{"formula": "Mn6 N2 Pt1 Ru1", "sg": "P4/mmm, No. 123", "case": "+1.5% (001) biaxial strain, out-of-plane dimension fixed", "xc": "PBE", "remark": "doubtful", "density of states within about 0.2 eV of the Fermi energy [states/eV per atom]": 0.702, "spin polarization ratio near the Fermi energy [%]": 11.11, "maximum spin magnetic moment on a single atom [Bohr magnetons]": 3.174}
{"formula": "In1 Tl1", "sg": "R-3m, No. 166", "xc": "r2SCAN", "density of states within about 0.2 eV of the Fermi energy [states/eV per atom]": 0.425, "Fermi-surface average of vF [10⁵ m/s]": 12.82}
{"formula": "L12 NiAu3", "case": "[110] axis strained uniaxially by -1.5%", "xc": "PBEsol", "remark": "doubtful", "density of states within about 0.2 eV of the Fermi energy [states/eV per atom]": 0.637, "Fermi-surface average of vF [10⁵ m/s]": 4.901}
{"formula": "Ge3 La1 Rh1", "sg": "I4mm, No. 107", "case": "-1.2% (110) biaxial strain", "xc": "r2SCAN", "density of states within about 0.2 eV of the Fermi energy [states/eV per atom]": 0.321, "ΔE vs. the undeformed cell [meV/atom]": 3.352, "average of the two in-plane principal stresses (tension taken as positive) [GPa]": -2.260}
{"formula": "Au1 Sn4", "sg": "Ccce, No. 68", "case": "[001] axis strained uniaxially by -1.2%", "xc": "PBEsol", "density of states within about 0.2 eV of the Fermi energy [states/eV per atom]": 0.407}
{"formula": "hcp palladium", "sg": "P63/mmc, No. 194", "xc": "WC", "density of states within about 0.2 eV of the Fermi energy [states/eV per atom]": 2.293, "Fermi-surface average of vF [10⁵ m/s]": 2.555}
{"formula": "rock-salt yttrium bismuthide", "xc": "RPBE", "density of states within about 0.2 eV of the Fermi energy [states/eV per atom]": 0.146}
{"formula": "In7 Li1", "sg": "P-6m2, No. 187", "xc": "LDA", "density of states within about 0.2 eV of the Fermi energy [states/eV per atom]": 0.417}
{"formula": "Se1 Zr1", "sg": "P63/mmc, No. 194", "xc": "LDA", "density of states within about 0.2 eV of the Fermi energy [states/eV per atom]": 0.372}
{"formula": "HfZrNi2Si4", "sg": "Pm", "case": "+0.75% biaxial strain in the (001) plane", "xc": "LDA", "density of states within about 0.2 eV of the Fermi energy [states/eV per atom]": 0.294}
{"formula": "Se2 Te2 V1 W1", "sg": "P3m1, No. 156", "case": "at the lattice parameters of NbWSe2Te2", "xc": "LDA", "density of states within about 0.2 eV of the Fermi energy [states/eV per atom]": 0.318, "spin polarization ratio near the Fermi energy [%]": -39.17, "maximum spin magnetic moment on a single atom [Bohr magnetons]": 0.859}
{"formula": "Ge1 Sc2 Se2 Te2", "sg": "R3m, No. 160", "xc": "LDA", "density of states within about 0.2 eV of the Fermi energy [states/eV per atom]": 0.793}
{"formula": "LaIr5", "sg": "P6/mmm", "xc": "PBE", "density of states within about 0.2 eV of the Fermi energy [states/eV per atom]": 1.254}
{"formula": "Mo1 Nb1 S2 Se2", "sg": "P3m1, No. 156", "case": "[1-100] axis strained uniaxially by -0.5%", "xc": "rev-vdW-DF2", "density of states within about 0.2 eV of the Fermi energy [states/eV per atom]": 0.475}
{"formula": "CrSeTe", "sg": "P3m1", "case": "+1.5% shear strain between [0001] and [11-20]", "xc": "rev-vdW-DF2", "density of states within about 0.2 eV of the Fermi energy [states/eV per atom]": 0.526, "Fermi-surface average of vF [10⁵ m/s]": 4.312, "spin polarization ratio near the Fermi energy [%]": 55.47, "maximum spin magnetic moment on a single atom [Bohr magnetons]": 2.581, "ΔE vs. the undeformed cell [meV/atom]": 0.289, "shearing stress [GPa]": 0.267}
{"formula": "N2 W1 Zr1", "sg": "R-3m, No. 166", "xc": "PBE", "density of states within about 0.2 eV of the Fermi energy [states/eV per atom]": 0.473, "Fermi-surface average of vF [10⁵ m/s]": 6.139}
{"formula": "Hf1 N4 Ti3", "sg": "P4/mmm, No. 123", "case": "-1.5% (100) biaxial strain", "xc": "PBE", "density of states within about 0.2 eV of the Fermi energy [states/eV per atom]": 0.409, "ΔE vs. the undeformed cell [meV/atom]": 8.136, "average of the two in-plane principal stresses (tension taken as positive) [GPa]": -8.659}
{"formula": "C1 N3 Zr4", "sg": "Pm-3m, No. 221", "xc": "TPSS", "density of states within about 0.2 eV of the Fermi energy [states/eV per atom]": 0.294}
{"formula": "Cu1 O2 Zn1", "sg": "P3m1, No. 156", "xc": "LDA", "density of states within about 0.2 eV of the Fermi energy [states/eV per atom]": 0.692, "Fermi-surface average of vF [10⁵ m/s]": 2.076}
{"formula": "Ca1 Cu1 O1 S1", "sg": "Pmmm, No. 47", "xc": "SCAN", "remark": "doubtful", "density of states within about 0.2 eV of the Fermi energy [states/eV per atom]": 0.212}
{"formula": "Heusler TaRu2Al", "sg": "Fm-3m", "case": "at 15 GPa", "xc": "PBE", "density of states within about 0.2 eV of the Fermi energy [states/eV per atom]": 0.037}
{"formula": "VTi3Si4", "sg": "Pm", "xc": "PBE", "density of states within about 0.2 eV of the Fermi energy [states/eV per atom]": 0.550}
{"formula": "KScCo2O6", "sg": "P4/mmm", "xc": "AM05", "density of states within about 0.2 eV of the Fermi energy [states/eV per atom]": 0.580, "spin polarization ratio near the Fermi energy [%]": -2.94, "maximum spin magnetic moment on a single atom [Bohr magnetons]": 0.870}
{"formula": "Pt3PdGe4", "sg": "Pm", "case": "+2% uniaxial strain along [010], other dimensions held", "xc": "RPBE", "density of states within about 0.2 eV of the Fermi energy [states/eV per atom]": 0.270}